Simulation summary

Compound  System  Theory  Remark  Infrared intensity (per cell, field normal to the surface) [km/mol]
H-saturated Si(100)-2×1 (two H per dimer, one on each Si)  band of the wag of H bonded to two B (mixed with the bend of BH bonded to B and Si; wag of BH2 bonded to B; the higher in wavenumber of 2 such; one mode per cell) at the reacting site after the step Si-H* + B2H6 → Si-B2H5* + H2, in-plane cell area of 1.2 nm²  rev-vdW-DF2  not checked against measurements; the product may have lower forms  0.0
β-Si₃N₄(0001) (NH₂: 6.0 nm⁻², NH: 6.0 nm⁻²)  band of the Si-N stretch of NH bonded to Hf and Si (mixed with the twist of NH2 bonded to Hf and Si; one mode per cell) at the reacting site after the step N-H* + N-Hf(NH2)3* → (N)2Hf(NH2)2* + NH3 (earlier: HfCl4 binds at N-H and loses Cl as HCl, then NH3 replaces the grafted group's Cl with NH2, releasing HCl (three times)), in-plane cell area of 1.5 nm²  r2SCAN+rVV10  not checked against measurements; the product may have lower forms  120
α-cristobalite SiO2(101) with 4.9 single silanols per nm²  band of the torsion of OH bonded to Si (one mode per cell) at the reacting site after the step O-SiMe3* + Sn(NMe2)4 → O-Sn(NMe2)3* + SiMe3(NMe2) (earlier: SiMe3(NMe2) binds at O-H and loses NMe2 as HNMe2), 1.6 nm² cell  DFT-PBEsol  not checked against measurements; the product may have lower forms  53
clean Pt(111)  band of the antisymmetric Pt-O stretch of O bonded to three Pt (2 modes per cell) at the reacting site after the step RuO4 → RuO3* + O*, in-plane cell area of 1.1 nm²  DFT-PBEsol  not checked against measurements; the product may have lower forms  0.0